crystal  symmetry  theory  formation energy per atom [eV atom⁻¹]  expt.
TiSe (titanium(II) selenide)  P6_3/mmc, no. 194  PBEsol  -1.20  TiSe (phase not stated): formation enthalpy = -222 kJ/mol (298.15 K, provisional value, uncertainty 42 kJ/mol, phase homogeneity range uncertain, calorimetry)
LuHO (lutetium hydride oxide)  Pnma, no. 62  r2SCAN+rVV10  -2.46  -
ordered BaMg0.5Cd1.5Bi2  P-4m2, no. 115  r2SCAN+rVV10  -0.59  -
TaRhSn  F-43m, no. 216  HSE06  -0.66  -